First-principles data

Calculations on shandite-type Pd₃Tl₂S₂ with r2SCAN yield an electrons per atom (filled shells, S 3p) of 4.5 and a band centre from the Fermi level (filled shells, S 3p) of -3.65 eV.
Calculations on cubic ScCoNiSn [F-43m] with r2SCAN yield an electrons per atom (filled shells, Sc 3d) of 2.1, a band centre from the Fermi level (filled shells, Sc 3d) of -2.47 eV, an electrons per atom (filled shells, Co 3d) of 7.9, a band centre from the Fermi level (filled shells, Co 3d) of -2.39 eV, an electrons per atom (filled shells, Ni 3d) of 8.9 and a band centre from the Fermi level (filled shells, Ni 3d) of -2.40 eV.
Calculations on U(BH4)3 [Fm-3c] with r2SCAN yield an electrons per atom (filled shells, H 1s) of 0.9 and a band centre from the valence band top (filled shells, H 1s) of -6.00 eV.
Calculations on LaMgRh2Si2 [P-3m1] with r2SCAN yield an electrons per atom (filled shells, Si 3p) of 2.9 and a band centre from the Fermi level (filled shells, Si 3p) of -3.32 eV.